First-principles data

- Cu3Au-type CdPt3: GGA-PBEsol bulk modulus 225 GPa
- Al2NP (#115): GGA-PBEsol bulk modulus 118 GPa
- L12 Pt3Ti (#221), on the lattice of VPt3: DFT-LDA bulk modulus 319 GPa
- Mo4NbTaP6 (#8): PET-OMAD-S (machine-learned potential) bulk modulus 206 GPa